Q: What does r²SCAN+rVV10 give for ZrO₂ in the tetragonal P42/nmc phase with 6.25% germanium substitution on the cation sublattice (epitaxially strained to the (001) plane of the polar phase at +1% biaxial strain, in its own lowest-energy orientation, single Zr₃₀Ge₂O₆₄ SQS) (remark: the tetragonal cell is distorted, and is tetragonal only on average)?
A: The average Bader charge per Ge atom is 2.50 e, the average Bader charge per Zr atom is 2.69 e and the average Bader charge per O atom is -1.34 e.

Task: estimate the r²SCAN+rVV10 result for monoclinic P21/c Hf₀.₅Zr₀.₅O₂ doped with 6.25% Ge on the cation sites (epitaxially strained to the (111) plane of the polar phase at +1% biaxial strain, in its own lowest-energy orientation, single Hf₁₅Zr₁₅Ge₂O₆₄ SQS) (remark: the monoclinic phase is strongly distorted).
Answer: average Bader charge per Ge atom 2.51 e, average Bader charge per Hf atom 2.73 e, average Bader charge per Zr atom 2.69 e and average Bader charge per O atom -1.35 e